gas-phase dissociative ionization e⁻ + GaH3(SMe2) → GaH2(SMe2) + H⁺ + 2 e⁻
functional: CCSD(T)//ωB97X-D3(BJ)
remark: not checked against measurements
thermodynamic threshold energy at 0 K: 17.11 eV

gas-phase dissociative electron attachment e⁻ + Hdmae → (CH3)2NCHCH2OH + H⁻, parent molecule: 2-dimethylaminoethanol
functional: ωB97M-V//ωB97X-D3(BJ)
remark: not checked against measurements
thermodynamic threshold energy at 0 K: 3.09 eV